First-principles data

compound & system & method & remark & Ir 4f7/2 core-electron binding energy (CEBE) from EF on a scale anchored to one measured line [eV] & Ir 4f7/2 binding energy shift relative to the substrate peak [eV] \\
\hline
clean (111) surface of iridium & surface Ir atom (bonded to H and 9 Ir; 0.1 Å above the adsorbate-free surface's top heavy atom) beside reacted HBr (split into Br (on Ir) and H (on Ir)), coverage 0.98 per nm² & RPBE ΔSCF on r2SCAN+rVV10 geometries & other products may be lower & 60.53 & -0.28 \\